Simulation summary

amorphous InGaO_x (In/Ga = 2/1), O atom (bonded to 4 In; 3.41 Å from the defect) at an O vacancy (charge +2; the missing O was bonded to 2 In and 1 Ga; nearest metals In at 2.0 Å, In at 2.1 Å, Ga at 2.4 Å, In at 2.9 Å and Ga at 3.4 Å) by LAK on r2SCAN geometries (remark: such values missed their lab check; a learned potential made the glass; includes a lasting rearrangement of the glass) → C_Q (e²qQ/h) of ¹⁷O -3.05 MHz
non-crystalline In–Ga–Zn oxide with [In]:[Ga]:[Zn] = 2:1:1, O atom (bonded to 2 In, 1 Ga and 1 Zn; 2.70 Å from the defect) at an O vacancy (charge +2; the missing O was bonded to 2 Ga and 1 Zn; nearest metals Ga at 1.8 Å, Zn at 1.9 Å, Ga at 2.7 Å, Ga at 2.7 Å and Ga at 3.4 Å) by r2SCAN (remark: such values missed their lab check; a learned potential made the glass) → C_Q (e²qQ/h) of ¹⁷O 3.06 MHz, EFG asymmetry parameter η 0.69
amorphous InGaO_x (In/Ga = 1/2), O atom (bonded to 3 In and 1 Ga; 2.97 Å from the defect) at interstitial H (charge -1; as a hydroxyl; nearest metals Ga at 2.3 Å, Ga at 2.5 Å, Ga at 2.5 Å, Ga at 2.6 Å and In at 3.0 Å) by LAK on r2SCAN geometries (remark: such values missed their lab check; a learned potential made the glass; metals trap two of the electrons, and in HSE06 such forms are almost never as stable as charge +1; includes a lasting rearrangement of the glass) → C_Q (e²qQ/h) of ¹⁷O 2.47 MHz
amorphous GaZnO_x (Ga/Zn = 1/1), O atom (bonded to 2 Ga and 1 Zn at 1.83 to 1.94 Å), defect-free, melt-quenched sample 8 by r2SCAN (remark: such values missed their lab check; a learned potential made the glass) → C_Q (e²qQ/h) of ¹⁷O 5.25 MHz, EFG asymmetry parameter η 0.37
amorphous InZnO_x (In/Zn = 1/2), O atom (bonded to 4 Zn; 3.55 Å from the defect) at interstitial H (charge -1; as a hydroxyl; nearest metals Zn at 2.5 Å, Zn at 2.7 Å, In at 2.8 Å, Zn at 2.8 Å and In at 3.1 Å) by r2SCAN (remark: such values missed their lab check; a learned potential made the glass; it may ionize in a larger cell; metals trap two of the electrons, and in HSE06 such forms are almost never as stable as charge +1; includes a lasting rearrangement of the glass) → C_Q (e²qQ/h) of ¹⁷O -1.66 MHz, EFG asymmetry parameter η 0.52
non-crystalline In–Ga–Zn oxide with [In]:[Ga]:[Zn] = 1:4:1, O atom (bonded to 2 In and 1 Ga at 1.84 to 2.21 Å), defect-free, melt-quenched sample 6 by HSE06 on r2SCAN geometries (remark: such values missed their lab check; a learned potential made the glass) → C_Q (e²qQ/h) of ¹⁷O 5.00 MHz
non-crystalline In–Ga–Zn oxide with [In]:[Ga]:[Zn] = 1:3:6, O atom (bonded to 1 Ga and 3 Zn; 3.55 Å from the defect) at an O vacancy holding two H (charge +2; as one H on metal and a hydroxyl; the missing O was bonded to 4 Zn; nearest metals Zn at 1.8 Å, Zn at 2.1 Å, Zn at 2.7 Å, Zn at 2.9 Å and Ga at 3.5 Å) by r2SCAN (remark: such values missed their lab check; a learned potential made the glass) → C_Q (e²qQ/h) of ¹⁷O 1.76 MHz, EFG asymmetry parameter η 0.17
amorphous InZnO_x (In/Zn = 2/1), O atom (bonded to 2 In and 2 Zn; 2.77 Å from the defect) at an O vacancy holding one H (charge +1; as H on metal; the missing O was bonded to 3 In and 1 Zn; nearest metals In at 2.1 Å, In at 2.2 Å, In at 2.5 Å, Zn at 2.7 Å and In at 3.6 Å) by r2SCAN (remark: such values missed their lab check; a learned potential made the glass; includes a lasting rearrangement of the glass) → C_Q (e²qQ/h) of ¹⁷O 2.39 MHz, EFG asymmetry parameter η 0.58
amorphous In-Ga-Zn oxide (In:Ga:Zn = 5:1:3), O atom (bonded to 2 In and 2 Zn; 3.34 Å from the defect) at an O vacancy holding one H (charge -1; as H on metal; the missing O was bonded to 2 In and 2 Zn; nearest metals In at 1.7 Å, In at 2.0 Å, Zn at 2.3 Å, Zn at 2.9 Å and Ga at 3.6 Å) by LAK on r2SCAN geometries (remark: such values missed their lab check; a learned potential made the glass; it may ionize in a larger cell; metals trap two of the electrons, and in HSE06 such forms are almost never as stable as charge +1) → C_Q (e²qQ/h) of ¹⁷O 2.68 MHz
amorphous GaZnO_x (Ga/Zn = 2/1), O atom (bonded to 2 Ga and 1 Zn; 2.66 Å from the defect) at an O vacancy holding two H (charge 0; as two H on metals; the missing O was bonded to 2 Ga and 1 Zn; nearest metals Ga at 1.7 Å, Ga at 1.9 Å, Zn at 2.0 Å, Zn at 3.0 Å and Ga at 3.1 Å) by HSE06 on r2SCAN geometries (remark: such values missed their lab check; a learned potential made the glass) → C_Q (e²qQ/h) of ¹⁷O 5.44 MHz
Ga₂O₃ in the amorphous state, O atom (bonded to 4 Ga; 2.53 Å from the defect) at an O vacancy (charge +2; the missing O was bonded to 3 Ga; nearest metals Ga at 1.4 Å, Ga at 2.0 Å, Ga at 2.3 Å, Ga at 2.7 Å and Ga at 3.3 Å) by HSE06 on r2SCAN geometries (remark: such values missed their lab check; a learned potential made the glass; the sign means little, as η is near 1) → C_Q (e²qQ/h) of ¹⁷O -3.71 MHz
amorphous GaZnO_x (Ga/Zn = 1/5), O atom (bonded to 4 Zn; 2.92 Å from the defect) at interstitial H (charge -1; as a hydroxyl; nearest metals Zn at 2.3 Å, Zn at 2.4 Å, Zn at 2.6 Å, Ga at 2.6 Å and Zn at 2.6 Å) by r2SCAN (remark: such values missed their lab check; a learned potential made the glass; metals trap two of the electrons, and in HSE06 such forms are almost never as stable as charge +1; includes a lasting rearrangement of the glass) → C_Q (e²qQ/h) of ¹⁷O -1.55 MHz, EFG asymmetry parameter η 0.46